Calculations on polar orthorhombic (Pca21) ZrO2 with Y on 3.12% of the cation sites and Cl on 1.56% of the anion sites (stress-free, one quasi-random Zr31YO63Cl cell, lowest unconstrained path found for polarization reversal in 32 formula units) with HSE06 on r2SCAN+rVV10 geometries (remark: not checked against measurements) yield a polarization reversal barrier of 40.0 meV per formula unit.
With DFT (LDA), we obtain for rock-salt MgO co-substituted with 2 Al at Mg sites and 2 N at O sites in 16 formula units (lowest arrangement found, stress-free, space group Fmmm, pseudocubic axes a ≤ b ≤ c, single domain at 0 K and fixed strain) (remark: not checked against measurements; r2SCAN+rVV10 misses the rise in permittivity seen in real (Be,Mg)O films) an ε_r along c between E = −1 and +1 MV/cm of 11.9, an induced polarisation along the c axis at 1 MV/cm of 0.96 μC/cm² and an energy stored per unit volume in a 1 MV/cm field parallel to c of 0.48 J/cm³.
Calculations on a C atom (bonded to N and 2 C; C-N 1.35 Å, C-C 1.40 to 1.41 Å) of intact adsorbed benzotriazole on hydroxylated (1̄11) face of monoclinic-phase ZrO₂ bearing 4.5 bridging OH groups per square nanometer (at a coverage of 0.75/nm²) with r2SCAN+rVV10 (remark: at best metastable, as a reacted form is lower; a bond of the surface opens) yield a Δz above the uppermost heavy atom of the adsorbate-free surface of 3.1 angstrom.
With rev-vdW-DF2, we obtain for the band of the rock of CH3 bonded to N (mixed with the antisymmetric deformation of CH3 bonded to N; the highest in wavenumber of 3 such; 4 modes per cell) at the reacting site after the step Hf(NMe2)4 → Hf(NMe2)3* + NMe2* on bare Ge(100), with buckled dimers (p(2×2)) (1.3 nm² cell) (remark: the product may have lower forms) an intensity-weighted band centre (harmonic) of 1233 1/cm.